First-principles data

r2SCAN linear response predicts that orthorhombic NaMnAs (Pnma, No. 62) has a magnon velocity v_m calculated by the linear-response method of 30.8 km/s.